Calculated properties

We ran PBEsol on Sb substituting for Te (next to 2 Pb and 4 Sn) in PbSnTe2 (P4/mmm) (1 in 16) and found that its lattice constant a is 4.491 Å, its lattice constant c is 6.362 Å, its mean distance from the doped site to its 6 nearest neighbours is 3.108 Å and its change in volume per atom is -0.761 %.
We ran PBEsol on CuGa2SiN4 (P-6m2, No. 187) and found that its lattice constant a is 3.190 Å and its lattice constant c is 9.340 Å.
We ran r²SCAN on the point defect P(Si) (site 3 of 3) in GeSi3 (P-6m2, No. 187) (with 4.17% phosphorus) and found that its lattice constant a is 3.872 Å, its lattice constant c is 12.71 Å, its mean distance from the doped site to its 4 nearest neighbours is 2.387 Å and its change in volume per atom is -0.324 %.
When the point defect Zr(Nb) in NbNiSi (F-43m, No. 216) (site fraction 1/8) is calculated with PBE, the lattice constant a is 5.688 Å, the mean distance from the doped site to its 4 nearest neighbours is 2.506 Å and the change in volume per atom is 0.943 %.
When PtPdSe4 (P21/c, No. 14) is calculated with rev-vdW-DF2, the lattice constant a is 5.790 Å and the lattice constant b is 5.924 Å.
We ran PBE on CrMoN2 (Pmm2, No. 25) (remark: doubtful) and found that its lattice constant a is 2.730 Å, its lattice constant b is 2.794 Å, its lattice constant c is 4.811 Å, its density is 7.965 g/cm³, its mean distance to the nearest neighbour is 2.096 Å and its mean distance from Mo to its 6 nearest neighbours is 2.135 Å.
We ran PBE on a (001) film of Mg2Zn (about 10 Å thick ({0001} on the underlying hexagonal axes)) and found that its lattice constant a is 5.186 Å, its lattice constant b is 5.186 Å, its mean distance to the nearest neighbour is 2.928 Å and its height between the outermost atoms is 7.705 Å.
When the point defect Zn(Ni) (site 1 of 2) in InSbNi2O6 (R3, No. 146) (with 12.5% zinc) is calculated with PBE (remark: not the ground state), the lattice constant a is 5.299 Å, the lattice constant c is 14.18 Å, the mean distance from the doped site to its 6 nearest neighbours is 2.151 Å and the change in volume per atom is 0.433 %.
When In substituting for Al (next to 6 Al and 6 Cu) in η2-AlCu (C2/m) (1 in 15) is calculated with PBEsol, the lattice constant a is 12.06 Å, the lattice constant b is 4.083 Å, the lattice constant c is 6.856 Å, the mean distance from the doped site to its 12 nearest neighbours is 2.763 Å and the change in volume per atom is 1.839 %.
When Mg2CdO3 (C2/m) is calculated with PBEsol, the lattice constant a is 13.59 Å, the lattice constant b is 3.096 Å, the lattice constant c is 6.262 Å and the β of the conventional cell is 103.8 °.
We ran PBEsol on the point defect Cd(Al) in B2 IrAl (Pm-3m, No. 221) (site fraction 1/16) and found that its lattice constant a is 3.003 Å, its mean distance from the doped site to its 8 nearest neighbours is 2.679 Å and its change in volume per atom is 1.300 %.
We ran PBE+D3(BJ) on the point defect P(S) in NbSSe (R3m, No. 160) (with 8.33% phosphorus) and found that its lattice constant a is 3.390 Å, its lattice constant c is 18.03 Å, its mean distance from the doped site to its 3 nearest neighbours is 2.447 Å and its change in volume per atom is 1.278 %.
When a (010)-oriented film of InAl2P3 (≈12-Å-thick layer, film plane {110} in the underlying cubic frame) is calculated with PBE, the lattice constant a is 3.991 Å, the lattice constant b is 5.652 Å, the mean distance to the nearest neighbour is 2.392 Å and the height between the outermost atoms is 10.60 Å.
We ran PBEsol on the point defect Cl(O) (next to 1 Ta and 2 W) in TaWO4 (Cmmm, No. 65) (with 25% chlorine) and found that its lattice constant a is 6.966 Å, its lattice constant b is 8.035 Å, its lattice constant c is 2.805 Å, its mean distance from the doped site to its 3 nearest neighbours is 2.476 Å and its change in volume per atom is 15.23 %.
When CrPd3Co2O6 (C2/m) is calculated with PBEsol, the lattice constant a is 4.911 Å, the lattice constant b is 8.506 Å, the lattice constant c is 6.160 Å, the density is 7.834 g/cm³, the mean distance to the nearest neighbour is 1.921 Å and the β of the conventional cell is 105.4 °.
We ran PBE on the point defect Te(Cl) in Mg2PCl (R3m, No. 160) (site fraction 1/7) and found that its lattice constant a is 4.221 Å, its lattice constant c is 20.88 Å, its mean distance from the doped site to its 4 nearest neighbours is 2.815 Å and its change in volume per atom is 3.216 %.